HSE06 ΔSCF on r2SCAN+rVV10 geometries run on α-cristobalite SiO₂(101) surface with 4.9 single silanol groups per nm², Hf atom (in C7H12HfNO2; bonded to 2 O, N and 5 C, and to O of the surface) of the adsorbed product of the step O-Hf(C5H5)(NMe2)2* + H2O2 → O-Hf(C5H5)(NMe2)(OOH)* + HNMe2 (earlier: HfCp(NMe2)3 binds at O-H and loses NMe2 as HNMe2), at a coverage of 0.61/nm² (remark: not checked against measurements; the product may have lower forms; less sure for a transition metal in a compound) finished: core-level Hf 4f7/2 binding-energy shift (relative to Hf bonded to 3 N and 5 C in gaseous HfCp(NMe2)3) = 1.00 eV
r2SCAN meta-GGA run on InGaZnO₄ (IGZO) in P2/m, Zn-on-In antisite defect, Ga and Zn arranged in rows, -1 charge state, 6-fold oxygen-coordinated In site, bond lengths 2.15 to 2.21 Å (remark: such values missed their lab check) finished: initial-state O 1s binding-energy shift from the perfect crystal (mean over 2 atoms 2.1 Å from the defect's centre) = -0.59 eV, initial-state O 1s binding-energy shift from the perfect crystal (mean over 4 atoms 2.2 Å from the defect's centre) = -0.60 eV, initial-state O 1s binding-energy shift from the perfect crystal (mean over 2 atoms 3.3 Å from the defect's centre) = -0.28 eV
HSE06+rVV10 on r2SCAN+rVV10 geometries run on single Ag atom on freestanding pristine monolayer 1H-WS₂ (remark: not checked against measurements) finished: barrier to pass through the sheet from where it lands = 7.22 eV
r2SCAN+rVV10 run on freestanding HfO₂ membrane with (1̄11) faces and 8 cation layers, derived from the monoclinic P21/c polymorph, 4 O replaced by 2 F apiece on each surface per 44 Å² cell (remark: not checked against measurements) finished: mean bond length of O bound to 3 cations (at the surface) = 2.06 Å, mean Bader charge of O bound to 3 cations (at the surface) = -1.25 e, mean bond length of O bound to 4 cations (at the surface) = 2.19 Å, mean Bader charge of O bound to 4 cations (at the surface) = -1.32 e
scalar-relativistic PBE0 run on isolated neutral Rb–Sn diatomic system, collision: head-on, energy: CM frame, electronic state: lowest found (remark: not checked against measurements) finished: distance of closest approach (at 1000 eV) = 0.687 Å, distance of closest approach (at 3000 eV) = 0.4822 Å
r2SCAN+rVV10 run on clean (101̄0) surface of InN, reaction Si (adatom) + In (top layer) → Si (top layer) + In (adatom) (incorporation of an adatom), lateral cell area of 1.61 nm² finished: mean length of the Si atom's bonds to the host (as an adatom) = 2.25 Å, mean length of the Si atom's bonds to the host (in the top layer) = 1.70 Å
rev-vdW-DF2//r2SCAN+rVV10 run on clean tungsten (110) surface, reaction Hf(NEtMe)4 → Hf(NEtMe)3* + NEtMe* (Hf(NEtMe)4 = tetrakis(ethylmethylamido)hafnium) at a full inhibitor layer of butanethiol (bound by BuSH → C4H9* + S* + ½ H2; 2.7 per nm²), slab cell with a surface area of 1.48 nm² (remark: not checked against measurements; the inhibitors move aside, over an unknown barrier) finished: transition-state energy (relative to the separated reactants) = 1.38 eV, shift of the transition-state energy by the inhibitor (inhibited less uninhibited surface, each at its best site) = 4.09 eV, reaction energy (from the separated reactants to the adsorbed products) = 0.96 eV
PBEsol (partly with r2SCAN force constants) + T-matrix and Boltzmann transport run on zinc-blende InP in F-43m, O on P's site, neutral, 1 unpaired electron, 1e20 defects/cm³ (remark: the same calculation in r2SCAN missed its lab check; leaves out scattering by the defect's spin or reorientation) finished: mean phonon-defect scattering rate from the mass change alone (0.5 THz) = 0.00099 ns⁻¹, mean phonon-defect scattering rate from the mass change alone (1 THz) = 0.021 ns⁻¹, mean phonon-defect scattering rate from the mass change alone (1.5 THz) = 0.21 ns⁻¹, mean phonon-defect scattering rate from the mass change alone (2 THz) = 0.84 ns⁻¹, mean phonon-defect scattering rate from the mass change alone (3 THz) = 0.11 ns⁻¹
r2SCAN-D4//ωB97X-D3(BJ) run on gas-phase dissociative electron attachment e⁻ + SnMe2(CF3) → SnMe2 + CF3⁻ (remark: not checked against measurements) finished: thermochemical threshold energy at 0 K = 0.18 eV
r2SCAN meta-GGA run on CaPtSi in Pnma, r2SCAN structure, axes b < a < c finished: mean Fermi velocity = 5.79 ×10⁵ m/s
rev-vdW-DF2 run on Mo(N(CH3)2)4(NH3) adsorbed on Mo/N-terminated β-Mo2N(001) (remark: some starts fell apart, so it may be short-lived) finished: net Bader charge on the adsorbate = -0.72 e, work function change on adsorption (one adsorbate per 1.62 nm²) = -0.93 eV, highest harmonic wavenumber of the adsorbate = 3443 cm-1
HSE06-D3//r2SCAN+rVV10 run on ClF₃ on pristine cubic (bixbyite) In₂O₃(111), molecularly adsorbed at 0.56 per nm² (remark: not checked against measurements; partly dissociated, with a bond stretched by over 18%; at best metastable, as a reacted form is lower in r2SCAN+rVV10) finished: adsorption energy (negative if bound) = -1.41 eV
transition-state theory on rev-vdW-DF2 on r2SCAN+rVV10 geometries run on amorphous SiO₂ with one OH group per six Si atoms (Si₃₆O₇₅H₆ model), one H2O molecule (remark: not checked against measurements; the glass is a bond-switching model; may hold only below about 10^1 Pa; uncertain by an order of magnitude or more; a real film may be far more permeable; in some cells a lower path may be missing) finished: log10 of the permeability in mol/(m s Pa) (dilute gas, 25 °C, median over 5 cells) = -21.9
rev-vdW-DF2 with HSE06 band edges run on C in Fd-3m, Au on C's site, with the pure elements as reservoirs (remark: not converged with the cell's size; not checked against measurements) finished: formation energy with Fermi level in mid gap = 15.34 eV, most stable charge with Fermi level in mid gap = 0.00 e
RPBE-D3//r2SCAN+rVV10 run on SiCl4 adsorbed on AlN(10-10), with one OH on each top Al and one H on each top N, coverage 1.08 per nm², reacted: split into SiCl3 (on O) and Cl (unbound), 1 Si-Cl bond opened (remark: not checked against measurements; the surface is metastable, as it has a lower form; other products may be lower) finished: reactive adsorption energy from the gas (negative if exothermic) = -1.18 eV
CCSD(T)//ωB97X-D3(BJ) run on gas-phase EI fragmentation pathway CoOF + e⁻ → CoF + O⁺ + 2e⁻ (remark: not checked against measurements; some of this molecule's thresholds have a large triples correction; a ground state's spin is unsure) finished: thermochemical threshold energy at 0 K = 18.24 eV